Simulation summary

| Formula | System | Functional | Remark | Result |
|---|---|---|---|---|
| neutral H atom interacting with a neutral Ar atom in vacuum | lowest state found, referenced to the free atoms | scalar-relativistic MP2 | not checked against measurements | interaction energy (0.05 Å apart) 3726.9 eV; interaction energy (0.07 Å apart) 2390.8 eV; interaction energy (0.1 Å apart) 1433.1 eV; interaction energy (0.125 Å apart) 1013.7 eV; interaction energy (0.15 Å apart) 753.3 eV; interaction energy (0.2 Å apart) 462.9 eV |
| neutral Na atom interacting with a neutral Ar atom in vacuum | lowest state found, referenced to the free atoms | scalar-relativistic CCSD(T) | not checked against measurements | interaction energy (2.6 Å apart) 0.247 eV; interaction energy (2.8 Å apart) 0.158 eV; interaction energy (3 Å apart) 0.106 eV; interaction energy (3.25 Å apart) 0.064 eV |
| an isolated pair of neutral P and As atoms | lowest electronic state found, relative to the separate atoms | scalar-relativistic Hartree-Fock | not checked against measurements | interaction energy (1.8 Å apart) -0.395 eV; interaction energy (2 Å apart) -1.289 eV |
| neutral Rh atom interacting with a neutral Cd atom in vacuum | lowest state found, referenced to the free atoms | scalar-relativistic ωB97M-V | not checked against measurements | interaction energy (1.4 Å apart) 42.35 eV; interaction energy (1.5 Å apart) 27.53 eV; interaction energy (1.6 Å apart) 17.62 eV; interaction energy (1.8 Å apart) 6.725 eV; interaction energy (2 Å apart) 1.852 eV; interaction energy (2.2 Å apart) -0.192 eV |
| neutral Ca atom interacting with a neutral Sb atom in vacuum | lowest state found, referenced to the free atoms | scalar-relativistic r²SCAN | not checked against measurements | interaction energy (0.25 Å apart) 10499.3 eV; interaction energy (0.3 Å apart) 6884.4 eV; interaction energy (0.35 Å apart) 4642.4 eV; interaction energy (0.4 Å apart) 3261.2 eV; interaction energy (0.45 Å apart) 2370.2 eV; interaction energy (0.5 Å apart) 1774.9 eV |
| neutral H atom interacting with a neutral Xe atom in vacuum | lowest state found, referenced to the free atoms | scalar-relativistic Hartree-Fock | not checked against measurements | interaction energy (0.6 Å apart) 87.09 eV; interaction energy (0.7 Å apart) 55.86 eV; interaction energy (0.8 Å apart) 36.30 eV; interaction energy (0.9 Å apart) 23.91 eV; interaction energy (1 Å apart) 16.11 eV; interaction energy (1.1 Å apart) 11.27 eV |
| neutral Na atom interacting with a neutral Br atom in vacuum | lowest state found, referenced to the free atoms | scalar-relativistic MP2 | not checked against measurements | interaction energy (0.2 Å apart) 7404.5 eV; interaction energy (0.25 Å apart) 4671.3 eV; interaction energy (0.3 Å apart) 3062.6 eV; interaction energy (0.35 Å apart) 2080.0 eV; interaction energy (0.4 Å apart) 1461.6 eV; interaction energy (0.45 Å apart) 1061.8 eV |
| neutral Xe atom interacting with a neutral Hf atom in vacuum | lowest state found, referenced to the free atoms | scalar-relativistic MP2 | not checked against measurements; lacks spin-orbit coupling, which matters here | interaction energy (3.25 Å apart) 0.152 eV; interaction energy (3.5 Å apart) 0.077 eV |
| an isolated pair of neutral Re and Au atoms | lowest electronic state found, relative to the separate atoms | scalar-relativistic LDA | not checked against measurements | interaction energy (1 Å apart) 314.8 eV |
| neutral Mg atom interacting with a neutral Se atom in vacuum | lowest state found, referenced to the free atoms | scalar-relativistic ωB97M-V | not checked against measurements | interaction energy (0.2 Å apart) 7820.6 eV; interaction energy (0.25 Å apart) 4916.6 eV; interaction energy (0.3 Å apart) 3219.0 eV; interaction energy (0.35 Å apart) 2182.0 eV; interaction energy (0.4 Å apart) 1531.0 eV; interaction energy (0.45 Å apart) 1111.6 eV |
| neutral Ne atom interacting with a neutral Fe atom in vacuum | lowest state found, referenced to the free atoms | scalar-relativistic ωB97M-V | not checked against measurements | interaction energy (1.6 Å apart) 3.021 eV; interaction energy (1.8 Å apart) 1.470 eV; interaction energy (2 Å apart) 0.844 eV; interaction energy (2.2 Å apart) 0.509 eV; interaction energy (2.4 Å apart) 0.305 eV; interaction energy (2.6 Å apart) 0.176 eV |
| neutral Sc atom interacting with a neutral Xe atom in vacuum | lowest state found, referenced to the free atoms | scalar-relativistic r²SCAN | not checked against measurements | interaction energy (2 Å apart) 6.040 eV; interaction energy (2.2 Å apart) 3.064 eV; interaction energy (2.4 Å apart) 1.560 eV; interaction energy (2.6 Å apart) 0.819 eV; interaction energy (2.8 Å apart) 0.452 eV; interaction energy (3 Å apart) 0.264 eV |
| an isolated pair of neutral Ru and La atoms | lowest electronic state found, relative to the separate atoms | scalar-relativistic CCSD(T) | not checked against measurements | interaction energy (0.6 Å apart) 1891.2 eV; interaction energy (0.7 Å apart) 1089.1 eV; interaction energy (0.8 Å apart) 664.2 eV; interaction energy (0.9 Å apart) 416.3 eV; interaction energy (1 Å apart) 257.0 eV; interaction energy (1.1 Å apart) 156.5 eV |
| an isolated pair of neutral Ca and Ru atoms | lowest electronic state found, relative to the separate atoms | scalar-relativistic r²SCAN | not checked against measurements | interaction energy (0.25 Å apart) 9225.4 eV; interaction energy (0.3 Å apart) 6143.1 eV; interaction energy (0.35 Å apart) 4181.0 eV; interaction energy (0.4 Å apart) 2903.2 eV; interaction energy (0.45 Å apart) 2086.2 eV; interaction energy (0.5 Å apart) 1537.6 eV |
| an isolated pair of neutral He and Tl atoms | lowest electronic state found, relative to the separate atoms | scalar-relativistic ωB97M-V | not checked against measurements; lacks spin-orbit coupling, which matters here | interaction energy (1.2 Å apart) 12.32 eV; interaction energy (1.3 Å apart) 8.429 eV; interaction energy (1.4 Å apart) 5.832 eV; interaction energy (1.5 Å apart) 4.073 eV; interaction energy (1.6 Å apart) 2.863 eV; interaction energy (1.8 Å apart) 1.426 eV |
| neutral H atom interacting with a neutral N atom in vacuum | lowest state found, referenced to the free atoms | scalar-relativistic PBE0 | not checked against measurements | interaction energy (0.6 Å apart) 7.457 eV; interaction energy (0.7 Å apart) 1.248 eV; interaction energy (0.8 Å apart) -1.819 eV; interaction energy (0.9 Å apart) -3.199 eV |